Simulation summary

CF adsorbed on the Ir(211) surface; rev-vdW-DF2; q_ads (Bader): -0.38 e; ΔΦ (after minus before adsorption) at one adsorbate per 1.09 nm²: 0.11 eV; highest harmonic vibrational frequency of the adsorbate: 1114 cm⁻¹
α-cristobalite SiO2(101) with 4.9 single silanols per nm², band of the O-H stretch of OH bonded to Hf (the 2nd highest in wavenumber of 3 such; one mode per cell) at the reacting site before the step Hf-O-H* + HfCl4 → Hf-O-HfCl3* + HCl (earlier: HfCl4 binds at O-H and loses Cl as HCl, then H2O replaces the grafted group's Cl with OH, releasing HCl (three times)), 1.6 nm² cell; DFT (PBEsol) (remark: not checked against measurements; rough, from few k-points); I_IR per cell (in-plane, x + y): 140 km/mol
O-doped wurtzite GaN with O on 6.25% of anion sites and charge-compensating vacancies on 2.08% of cation sites, no applied stress, Ga47N45O3 supercell, polarity inversion in 48 f.u. via the lowest-energy unconstrained route found; HSE06 on r2SCAN+rVV10 geometries; computed band gap (at the transition state): 2.81 eV
Sn(NMe2)4 adsorbed on TiN(111), with a full layer of O in the places of the next N, and H on one O in three, molecular adsorption, coverage 1.08 nm⁻²; vdW-DF2 (remark: not checked against measurements; an idealized termination; at best metastable, as a reacted form is lower in r2SCAN+rVV10); E_ads (negative for stable adsorption): -1.15 eV
bare Rh(111), Ta atom (bonded to 5 Cl, and to 3 Rh of the surface) of intact adsorbed TaCl5, coverage 1.01 per nm²; r2SCAN on r2SCAN+rVV10 geometries; net Bader charge of the tantalum atom in the ground state: 2.10 e; QTAIM charge of Ta in the presence of the core hole, including the hole's charge: 1.60 e; ΔN_Bader of the adsorbate (core-hole state minus ground state, overestimates charge transfer): 1.24
the aqueous cleavage of the Ge-Si bond of Ge(OSiH3)3-SiH3 (a cluster model of SiGe under its native oxide) by F⁻, 3 further explicit waters, etchant at 1 mol/L, associative path; LC-ωPBE-D3(BJ)/SMD//B3LYP-D4 (remark: this method missed its lab check); reactant-complex free energy at 25 °C, referenced to the free reactants: 35.9 kJ mol⁻¹; free energy of the adduct intermediate relative to the isolated reactants at 25 °C: 21.6 kJ mol⁻¹; Gibbs energy of the second transition state relative to the separated reactants (Ge-O forms, Ge-Si breaks and H transfer, 25 °C): 181.5 kJ/mol; ΔG of the product complex vs. separated reactants (25 °C): -1.0 kJ mol⁻¹
anatase-type TiO2 with Te occupying 3 of the Ti sites in 8 formula units, P1, one SQS, σ_ij = 0, ideal anatase frame with a ≤ b; r2SCAN+rVV10 (remark: this method missed its lab check; the anatase cell is partly reconstructed; the cell is polar, so this may be a frozen ferroelectric's response); wavenumber of the soft transverse optical phonon polarised along a: 193 cm⁻¹; soft-mode frequency along the b axis: 196 cm⁻¹; soft-mode frequency along the c axis: 53 cm⁻¹; Δε_soft/ε_ion along a: 0.07; soft-mode share of the b-axis lattice permittivity: 0.11; proportion of the ionic dielectric response along c arising from the soft phonon: 0.25
a free-standing (100) film of 6 cation layers cut from non-polar orthorhombic (Pbcn) Hf0.5Zr0.5O2, indexed on a 4.9 × 5.7 × 5.2 Å cell, Hf and Zr in alternate planes, at -3% biaxial strain, bare; r2SCAN on r2SCAN+rVV10 geometries (remark: not checked against measurements); energy of the corresponding bulk at the same strain with respect to unstrained monoclinic (P21/c) bulk: 146.4 meV per cation
first transition state for Ga–P bond cleavage in Ga(OH)2(H2O)-PH2 (GaP cluster model) by HF in water, 2 further explicit waters, etchant at 1 mol/L, a path on which the metal first binds the new group; at this point: Ga-F forms, Ga-O breaks and 2 H transfers; B3LYP-D4/C-PCM; distance between the central Ga and the leaving P: 2.332 angstrom; imaginary frequency magnitude: 180 cm⁻¹; interatomic distance r(Ga-F) for the developing bond: 2.370 angstrom; angle between the forming bond and the leaving-group bond: 86 deg
amorphous In-Zn mixed oxide with a molar In-to-Zn ratio of 5:1, O atom (bonded to 4 In; 3.26 Å from the defect) at an O vacancy (charge +2; the missing O was bonded to 4 In; nearest metals In at 2.1 Å, In at 2.2 Å, In at 2.3 Å, In at 2.3 Å and In at 3.4 Å); LAK on r2SCAN geometries (remark: such values missed their lab check; a learned potential made the glass; includes a lasting rearrangement of the glass); NQCC C_Q for ¹⁷O: 1.59 MHz
wurtzite GaN with Y on 33.3% of the cation sites, (0001) film at +3% biaxial strain, one quasi-random Ga32Y16N48 cell, single domain; DFT (r2SCAN) (remark: not checked against measurements); elastic modulus C11: 210 GPa; elastic modulus C12: 103 GPa; elastic modulus C13: 100 GPa; elastic modulus C33: 195 GPa; elastic modulus C44: 77 GPa
OH adsorbed on Si-terminated PtSi(011) (axes b < a < c); rev-vdW-DF2; q_ads (Bader): -0.79 e; ΔΦ (after minus before adsorption) at one adsorbate per 1.58 nm²: -0.08 eV; highest harmonic vibrational frequency of the adsorbate: 3699 cm⁻¹